DFT results

compound, symmetry, case, theory, mean density of states in a window of roughly ±0.4 eV centred on E_F [states/eV per atom]
RhPt2Zn4, I4/mmm, "neutral Pt interstitial, 28-atom cell", HSE06, 0.208
Hf2Ti3Al2C3, R3m, -, r2SCAN+SOC, 0.308